Simulation summary

We ran DFT (r2SCAN) on Li2BaSbP (I4mm) and found that its theoretical density is 4.289 g/cm3, its mean nearest-neighbour distance is 2.799 angstrom, its a is 4.631 angstrom, its unit cell dimension c is 10.97 angstrom and its average distance from the Sb site to its 5 nearest neighbors is 2.753 angstrom.